Computed values

## (01-12) surface of α-AlF3 at its pentacoordinate site, ligand transfer F* + SiCl2(CH3)2 → Cl* + SiFCl(CH3)2, which hands Cl to a top Al atom (originally bonded to 5 F), surface unit cell of 1.92 nm²
ωB97M-V//r²SCAN+rVV10 results
remark: not checked against measurements
most strongly bound state energy found, relative to the isolated reactants: -1.72 eV

## β-Ga2O3(010) slab with a fluorinated surface holding 11.6 F per nm², ligand transfer F* + SnCl4 → Cl* + SnFCl3, which hands Cl to a top Ga atom (originally bonded to 3 F and 2 O), surface unit cell of 1.37 nm²
HSE06-D3(BJ)//r²SCAN+rVV10 results
remark: not checked against measurements; the surface is metastable, as it has a lower form
most strongly bound state energy found, relative to the isolated reactants: -1.79 eV
reaction energy from the deepest bound state found to the separated products: 1.68 eV

## fivefold site of GaF3(01-12), ligand transfer F* + SiHCl(CH3)2 → Cl* + SiHF(CH3)2, which hands Cl to a top Ga atom (originally bonded to 5 F), surface unit cell of 2.01 nm²
RPBE//r²SCAN+rVV10 results
remark: not checked against measurements
most strongly bound state energy found, relative to the isolated reactants: -0.83 eV

## fivefold site of ScF3(100), ligand transfer F* + SiCl3(CH3) → Cl* + SiFCl2(CH3), which hands Cl to a top Sc atom (originally bonded to 5 F), surface unit cell of 1.62 nm²
HSE06-D3(BJ)//r²SCAN+rVV10 results
remark: not checked against measurements
most strongly bound state energy found, relative to the isolated reactants: -1.35 eV
reaction energy from the deepest bound state found to the separated products: 0.97 eV

## InF3(01-12) facet, ligand transfer F* + Ga(CH3)3 → CH3* + GaF(CH3)2, which hands CH3 to a top In atom (originally bonded to 6 F), surface unit cell of 1.17 nm²
HSE06-D3(BJ)//r²SCAN+rVV10 results
remark: not checked against measurements
most strongly bound state energy found, relative to the isolated reactants: -1.97 eV
reaction energy from the deepest bound state found to the separated products: 2.16 eV